Calculated properties

crystal & space group & case & theory & remark & result \\
\hline
perovskite SrTiO3 with 1 Al and 1 Nb both substituting for Ti per 8 formula units & - & most stable configuration found, stress-free, Pm symmetry & DD-PBE0 on r²SCAN+rVV10 geometries & not checked against measurements & calculated band gap 3.4 eV \\
polar o-phase (Pca21) HfO2 (101) film with 5 layers of metal ions and vacuum on both sides & - & polar axis along c, clean surfaces & one-shot HSE06 on r²SCAN+rVV10 orbitals and geometries & this method missed its lab check; it may have no barrier to the lower form; only metastable; the k-mesh can miss a band edge & ionisation energy (from the bulk band edge, polarization's positive face) 6.94 eV; ionisation energy (from the bulk band edge, polarization's negative face) 8.14 eV \\
cristobalite-like GeSe2 & No. 122 & oxygen atom occupying a selenium lattice site (OSe), chemical potentials referenced to the elemental phases & HSE06 & not checked against measurements & formation energy with Fermi level in mid gap -1.62 eV; most stable charge with Fermi level in mid gap 0.00 e; formation energy with Fermi level at valence band top (charge 0) -1.62 eV; formation energy with Fermi level at valence band top (charge -2) 2.94 eV \\
Rh(C2H5)F2 adsorbed on Al/Rh-terminated RhAl(110) & - & - & RPBE//rev-vdW-DF2 & the same calculation in rev-vdW-DF2 missed its lab check & formation energy (against Rh(s), CH4(g), HF(g) and H2(g)) 1.45 eV \\
hydrogenated amorphous silicon carbonitride (SiCN:H) with 39% H (modelled as Si36N22C28H54) & - & reaction Si-N + CH3OH → Si-OCH3 + H-N of one molecule with one Si-N bond, at one 1.72 Å bond picked as typical, with the attacked Si bonded to 2 N and 2 C, and the leaving N to 3 Si at angles of 113° and 121° to the bond, at the transition state & r²SCAN+rVV10 & the glass is a bond-switching model; the attacked bond doesn't fully break & imaginary wavenumber with the rest of the glass held still 172 cm-1; distance from the attacked Si to the leaving N 1.85 Å; distance from the attacked Si to the molecule's O 2.12 Å; distance from the molecule's O to the transferred H 1.47 Å; distance from the leaving N to the transferred H 1.11 Å \\
a-Si3N4 slab terminated by NH2 (4.3 nm⁻²) and NH (4.3 nm⁻²) & - & full inhibitor layer of butylamine (bound by BuNH2 → C4H11N*), A = 1.16 nm², θ = 1.7 molecules nm⁻² & r²SCAN+rVV10 & another form might fill its gaps; one patch of a glass that a learned potential made; sensitive to the site; the slab has a lower form & highest occupied level of the slab (relative to vacuum) -3.78 eV; lowest unoccupied level of the slab (relative to vacuum) -0.53 eV \\
P on Si's site with added H near the interface of HfO2/SiO2 on Si0.75Ge0.25(001) strained to Si & - & 3.1 Å beneath interface 1 in Si0.75Ge0.25, upper (001) Si0.75Ge0.25–SiO2 interface & HSE06 & one site in one model; its depth differs with its charge; not checked against measurements & binding energy (positive if bound) relative to a free H atom (charge +1 before and after) 0.74 eV \\
dried a-SiO2 with strained, exposed Si sites and 1.4 free OH/nm² & - & reaction Ru(tmm)(CO)3 → Ru(tmm)(CO)2* + CO (Ru(tmm)(CO)3 = tricarbonyl(trimethylenemethane)ruthenium) at a full inhibitor layer of aniline (bound by aniline → C6H6N* + H*; 1.4 per nm²), 1.45 nm² supercell & ωB97M-V//r²SCAN+rVV10 & not checked against measurements; one patch of a glass that a learned potential made; the slab has a lower form & reaction energy (from the separated reactants to the adsorbed products) 0.35 eV; reaction energy (from the separated reactants to the separated products) 0.53 eV \\
a Si vacancy near the interface of Si3N4 on Si(001) & - & 3.8 Å into the Si from interface 2, at a site bonded to 4 Si & HSE06 & one site in one model; one charge is only metastable; a nearby site is lower; a lower state of another sort isn't counted; includes a wider rearrangement of the stack; not converged with the cell's size; this method missed its lab check & transition level above valence band of Si (+2/+1) -0.32 eV; transition level below conduction band of Si (+2/+1) 1.44 eV; transition level above valence band of amorphous Si3N4 (+2/+1) 1.09 eV; transition level below conduction band of amorphous Si3N4 (+2/+1) 3.35 eV \\
amorphous InGaZnO4 & - & Ga atom (with a share of the trapped electrons; neighbours O at 1.89, 1.90 and 1.91 Å; nearest metal Zn at 2.46 Å; 2.65 Å from the defect) at interstitial H (charge -1; as a hydroxyl; nearest metals In at 2.6 Å, Zn at 2.6 Å, Ga at 2.7 Å, In at 2.7 Å and In at 2.7 Å) & r²SCAN ΔSCF & not checked against measurements; a learned potential made the glass; metals trap two of the electrons, and in HSE06 such forms are almost never as stable as charge +1; without the cell's charged background, about 0.2 eV higher per unit of positive charge & core-level Ga 2p binding-energy shift (relative to its element's mean in the defect-free film) -0.39 eV \\
amorphous In2O3 & - & O atom (neighbours In at 2.16 Å (which has 5 O), In at 2.20 Å (5 O), In at 2.22 Å (5 O), In at 2.28 Å (6 O); 2.6 Å from the defect) at an O vacancy (charge +2; the missing O was bonded to 3 In; nearest metals In at 2.2 Å, In at 2.6 Å, In at 2.7 Å, In at 3.4 Å and In at 3.7 Å), 1 eV broadening applied, energy calibrant: measured ZnO peak & LAK with a full core hole on r²SCAN geometries & not checked against measurements; a learned potential made the glass; includes a lasting rearrangement of the glass & peak cross-section of the O K-edge absorption (1st of 3 peaks) 0.96 Mb; peak cross-section of the O K-edge absorption (2nd of 3 peaks) 0.55 Mb; peak cross-section of the O K-edge absorption (3rd of 3 peaks) 0.61 Mb \\
amorphous mixed oxide of indium, gallium and zinc in the atomic proportions 2:1:3 & - & O atom (bonded to 1 In and 3 Zn; 3.33 Å from the defect) at an O vacancy holding one H (charge +1; as H on metal; the missing O was bonded to 1 In and 2 Zn; nearest metals Zn at 2.0 Å, Zn at 2.2 Å, In at 2.5 Å, Zn at 3.0 Å and In at 3.1 Å) & r²SCAN & not checked against measurements; a learned potential made the glass; without the cell's charged background, about 0.2 eV higher per unit of positive charge; with the core hole its sign may differ & initial-state O 1s binding-energy shift (relative to its element's mean in the defect-free film) 0.51 eV; initial-state O 1s binding-energy shift (relative to the same atom without the defect) 0.34 eV \\
fluorinated silicate glass (SiOF) containing 7 at.% F (Si36F8O68 cell) & - & one Ar atom, diffusion bottleneck of a single cell, in an Si8O8 ring, centered 2.44 Å from the closest atom of the guest-free glass, closest contact d(Ar–O) = 2.76 Å & PBE0-D3(BJ) on r²SCAN+rVV10 geometries & not checked against measurements; the glass is a bond-switching model & barrier to permeation (highest point of the easiest path through the glass, relative to the free gas) 0.55 eV; barrier to diffusion (highest point of the easiest path through the glass, relative to the lowest site) 0.78 eV \\
Y3Ru & No. 62 & DFT-r2SCAN optimised structure, c0 < a0 < b0 & r²SCAN + Boltzmann transport with a constant relaxation time & this method missed its lab check on Hall coefficients for a constant mean free path & ordinary weak-field Hall coefficient at 295 K (negative if electron-like) (field along a) -4.55 ×10⁻¹⁰ m³/C; ordinary weak-field Hall coefficient at 295 K (negative if electron-like) (field along b) -6.51 ×10⁻¹⁰ m³/C; ordinary weak-field Hall coefficient at 295 K (negative if electron-like) (field along c) 2.61 ×10⁻¹⁰ m³/C; ordinary weak-field Hall coefficient at 295 K (negative if electron-like) (averaged over directions) -2.82 ×10⁻¹⁰ m³/C \\
gaseous PH(CF3) & - & name: hydrido(trifluoromethyl)phosphorus & ωB97X-D3(BJ) & - & zero-point energy 0.608 eV; lowest harmonic wavenumber 201 cm-1; highest harmonic wavenumber 2450 cm-1 \\
F occupying the oxygen site in a-Ga2O3 & - & Q = +1, fluoride ion, CN = 3, r(Ga–F) = 2.06/2.13/2.16 Å & r²SCAN & a learned potential made the glass & highest harmonic wavenumber of the defect's atoms, with the host held 305 cm-1; Bader charge of that F -0.79 e \\
Langmuir–Hinshelwood step Zn(C2H5)* + RuF5* → Zn(C2H5)F* + RuF4* on Ru(0001) & - & - & optB88-vdW//rev-vdW-DF2 & this method puts whole depositions too far uphill & reaction energy (each species adsorbed separately) -0.39 eV \\
solution-phase equilibrium [Ce(OH)2(H2O)5]⁺ ⇄ [Ce(OH)3(H2O)3] + H⁺ + H2O (solvent: water) & - & - & ωB97M-V/C-PCM//B3LYP-D4 with no outer waters and a literature proton hydration energy & the same calculation in ωB97M-V/SMD missed its lab check & pKa at 25 °C 8.6 \\
HF-induced Si–H bond breaking in the silicon model cluster Si(SiH3)F2–H in water & - & 1 M etchant, 3 more waters treated explicitly, associative channel & r²SCAN-D4/SMD//B3LYP-D4 & this method missed its lab check; the change with temperature is unreliable & log10 of the Eyring rate per bond in s⁻¹ (80 °C, 1 mol/L of etchant) 7.1 \\
RuAl & Pm-3m & step along [010] on the Al-ended (100) surface, unreconstructed, one layer high, from the vicinal (201) surface with terraces 6.0 Å wide, lowest-energy edge termination in PBEsol at midway chemical potentials, whose least coordinated atom is Al with 6 neighbours, with 0.5 more Al atoms per period than the crystal and its terraces would have, for the Al atom with 9 neighbours within 3.09 Å & GGA-PBEsol & - & outward displacement from the bulk site (normal to the vicinal surface) -0.18 Å; mean change in its bond lengths from the bulk -2.3 % \\
amorphous mixed oxide of indium, gallium and zinc in the atomic proportions 4:1:1 & - & In atom (bonded to 5 O at 2.07 to 2.17 Å), pristine, quenched model 1 & HSE06 on r²SCAN geometries & such values missed their lab check, which had only other elements; a learned potential made the glass & quadrupole coupling C_Q of ¹¹⁵In 90 MHz \\
PClBr + Br⁺ + 2e⁻ channel in the electron ionization of gas-phase PClBr2 & - & - & PBE0-D3(BJ)//ωB97X-D3(BJ) & not checked against measurements & thermochemical threshold energy at 0 K 14.34 eV \\
MnP-type NiSi & No. 62 & chromium-vacancy pair (CrNi–VNi), lowest-energy state along the hop path & RPBE & a rival form or path lies close; not checked against measurements & lowest principal value of the elastic dipole (positive if it expands the crystal) -5.9 eV; middle principal value of the elastic dipole (positive if it expands the crystal) -2.3 eV; highest principal value of the elastic dipole (positive if it expands the crystal) 1.2 eV \\
adsorbate-free Cu(111) surface & - & ordered monolayer of the carboxylic acid C13H23F3O2 (R-COOH → RCOO* + ½ H2, R = 12,12,12-trifluorododecyl), molecules packed at 3.04 per nm², 1 to a cell & rev-vdW-DF2 & this kind of calculation missed its lab check; such changes were mostly too negative & change in work function on coating -0.24 eV \\